Compound; Space group; Method; Mean bond length at the V site for 8-fold coordination [Å]
Nb5V3Pd; Imm2, #44; r2SCAN meta-GGA; 2.723